| compound | system | functional | remark | ¹⁷O quadrupolar coupling constant C_Q [MHz] |
|---|---|---|---|---|
| amorphous InGaZnO4 (cooled at 270 K/ps) | O atom (bonded to 3 In and 1 Zn; 2.96 Å from the defect) at an O vacancy holding two H (charge +2; as one H on metal and a hydroxyl; the missing O was bonded to 2 In and 1 Ga; nearest metals Ga at 1.8 Å, In at 2.4 Å, Zn at 2.9 Å, In at 3.0 Å and In at 3.7 Å) | LAK on r²SCAN geometries | such values missed their lab check; a learned potential made the glass | 2.10 |